crystal  system  theory  remark  result
gaseous GeN  name: germanium mononitride  B2GP-PLYP-D3(BJ)//ωB97X-D3(BJ)  not checked against measurements  E(neutral) − E(anion) at the anion's equilibrium geometry 3.19 eV
the aqueous reaction HF + Si(NH2)4 → NH3 + SiF(NH2)3  undissociated molecules at 1 mol/L in pure water, no explicit solvent  ωB97M-V/C-PCM//B3LYP-D4  checked against only a few measurements  ΔG_rxn at 25 °C -98.0 kJ mol⁻¹